Compound  Symmetry  Case  Method  Remark  Effective mass of electrons [m_e]
Pb2NiWO6  Fm-3m  -2% uniaxial strain parallel to [001]  GGA-PBEsol  doubtful  0.70
Na2GeS3  Cmc2_1  lattice fixed to that of Ag2GeS3  GGA-PBEsol  -  1.06